DFT results

At the optB88-vdW//rev-vdW-DF2 level, CH3N(C)CH* dissociation into CH3NC* and CH* on Co(0001) (remark: the same calculation in rev-vdW-DF2 missed its lab check) shows an Ea from the adsorbed reactant of 0.41 eV.
At the HSE06 on r2SCAN geometries level, an O vacancy (charge +1; the missing O was bonded to 2 Ga and 1 Zn; nearest metals Ga at 1.7 Å, Ga at 1.9 Å, Zn at 2.3 Å, Ga at 3.6 Å and In at 3.8 Å) in amorphous InGaZnO4 of low density (4.75 g/cm³) (remark: not checked against measurements; a learned potential made the glass; this form is never the stable one in HSE06) shows a standard deviation of the complete electron paramagnetic resonance line shape from hyperfine coupling to indium, gallium and hydrogen nuclei of 53.1 mT, a standard deviation of the complete electron paramagnetic resonance line shape from hyperfine coupling to all indium, gallium and hydrogen nuclei but the single largest contributor of 32.0 mT and a participation ratio (PR) of the spin density as a fraction of a roughly 170-atom cell of 0.050.
At the r2SCAN+rVV10 level, the band of the Si-H stretch of SiH bonded to three Si (4 modes per cell) at the reacting site after the step Si-H* + MoO2Cl2 → Si-MoO2Cl* + HCl on (110) face of silicon with one hydrogen atom chemisorbed on each outermost atom (1.3 nm² per periodic cell) (remark: the product may have lower forms) shows an avg. bond length (stretching bonds) of 1.490 angstrom and a bond-projected interatomic force constant in Cartesian coordinates of 16.2 eV/Å².
At the r2SCAN-D4//PBE0-D3(BJ) level, the gas-phase reaction WH6 + H2O → WH5(OH) + H2 (remark: not checked against measurements; the reactants first form a complex; the barrier from the reactants' complex may be much higher) shows a ΔH^‡ at 298 K for one step, referenced to isolated reactants of -39.4 kJ mol⁻¹.
At the a collision-limit estimate on r2SCAN-D4//PBE0-D3(BJ) level, the gas-phase reaction AsH2(OtBu) → AsH2 + OtBu (remark: not checked against measurements) shows a log10 of the upper-bound first-order rate constant (s⁻¹) in the high-pressure limit at 200 °C of -9.3, a log10 of the upper-bound first-order rate constant (s⁻¹) in the high-pressure limit at 300 °C of -4.5 and a log10 of the upper-bound first-order rate constant (s⁻¹) in the high-pressure limit at 400 °C of -1.1.
At the LC-ωPBE-D3(BJ)/SMD//B3LYP-D4 level, the reaction H2O + Si(OH)(NHSiH3)3 → SiH3(NH2) + Si(OH)2(NHSiH3)2 in aqueous solution (undissociated solutes at 1 mol L⁻¹ in pure water, no explicit solvent molecules) (remark: checked against only a few measurements) shows a reaction free energy at 25 °C of -28.9 kJ mol⁻¹.
According to RPBE, the (40-45)[1-210] symmetric tilt grain boundary in hcp Ru (remark: the same calculation in r2SCAN missed its lab check) has a grain boundary energy of 1.615 J m⁻².
According to scalar-relativistic r2SCAN, an isolated pair of neutral H and Pd atoms (lowest electronic state found, classical scattering by the repulsive part of the potential, Pd striking H at rest, by laboratory energy) (remark: not checked against measurements) has a −(1/N)(dE/dx)_n at E = 10658 eV of 201 eV Å², a −(1/N)(dE/dx)_n at E = 31973 eV of 303 eV Å², a −(1/N)(dE/dx)_n at E = 106575 eV of 365 eV Å² and a −(1/N)(dE/dx)_n at E = 319726 eV of 350 eV Å².